Simulation summary

InGaZnO4 (space group P2/m), S migration by the interstitial mechanism, with its cations ordered, path: the lowest for long-range travel along one line, charge +2
functional: DFT-HSE06
remark: a rival form or path lies close; not checked against measurements
lowest principal value of the saddle's elastic dipole less the ground state's orientation average (positive if it expands the crystal): -3.5 eV
middle principal value of the saddle's elastic dipole less the ground state's orientation average (positive if it expands the crystal): 2.0 eV
highest principal value of the saddle's elastic dipole less the ground state's orientation average (positive if it expands the crystal): 11.0 eV

amorphous SiO2 with 4.1 OH per nm², reaction OH* + toluidine → C7H8N* + H2O (toluidine = p-toluidine), 1.45 nm² cell, gas at 10 Pa
functional: transition-state theory on HSE06-D3(BJ)//r²SCAN+rVV10
remark: r2SCAN+rVV10 missed its lab check on sticking probabilities; one patch of a glass that a learned potential made; the slab has a lower form
log10 of the net rate per site in s⁻¹, ignoring competing reactions (150 °C): -8.1
log10 of the net rate per site in s⁻¹, ignoring competing reactions (250 °C): -6.8
log10 of the net rate per site in s⁻¹, ignoring competing reactions (350 °C): -6.1
log10 of the net rate per site in s⁻¹, ignoring competing reactions (450 °C): -5.5

RuO(OH)(ads) → RuO2(ads) + H(ads) on the Ru(10-15) surface
functional: RPBE//rev-vdW-DF2
remark: this method puts whole depositions too far uphill
reaction energy (each species adsorbed separately): -0.26 eV

H-terminated Si(100)-(2×1) (one H per dimer atom), etch step (*O)2(*SiH)SiH + HCl(g) → (*O)(*SiH)SiHCl + *OH (HCl breaking the Si-O back bond; O inserted in two of its back bonds), periodic slab with a lateral area of 1.18 nm²
functional: r²SCAN+rVV10
remark: this method missed its lab check on barriers
activation barrier (from the adsorbed state): 0.60 eV
transition-state energy (relative to the separated reactants): 0.32 eV
reverse barrier: 0.50 eV
overall barrier (largest rise from any state to a later one): 0.60 eV